Calculated properties

Q: What does DFT (PBEsol) give for ordered Ba0.5Ca0.5PtO3 [Amm2, orthorhombic]?
A: The incompressibility is 153 GPa.

Q: What does PET-OMat-S (machine-learned potential) give for Ir4PdPt3 [I4/mmm]?
A: The incompressibility is 273 GPa.

Task: estimate the PET-OMAD-S (machine-learned potential) result for CdAu2Al [Cm].
Answer: incompressibility 108 GPa

Q: What does HSE12 give for FeRuRhGe [F-43m, cubic]?
A: The incompressibility is 244 GPa.

Q: What does PET-OMat-S (machine-learned potential) give for FePt5 [Cmmm]?
A: The incompressibility is 175 GPa.

Task: estimate the DFT (PBEsol) result for CsPbSb [R3m, rhombohedral].
Answer: incompressibility 20 GPa

Q: What does rVV10 give for VClBr3 [Pmn21]?
A: The incompressibility is 11 GPa.

Q: What does SevenNet-l3i5 (machine-learned potential) give for La2Y2Sn2O [I4/mmm, tetragonal]?
A: The incompressibility is 73 GPa.

Task: estimate the DFT (PBEsol) result for Ag3AlGa2Se6 [P31m, trigonal].
Answer: incompressibility 70 GPa

Q: What does MACE-MPA-0 (machine-learned potential) give for cubic double perovskite Sr2MnTeO6 (remark: not the ground state)?
A: The incompressibility is 118 GPa.

Q: What does SevenNet-0 (machine-learned potential) give for SrSc2Te4 [P2/m, monoclinic]?
A: The incompressibility is 29 GPa.

Task: estimate the DFT (PBEsol) result for Li2Sr2PAs [P-6m2].
Answer: incompressibility 45 GPa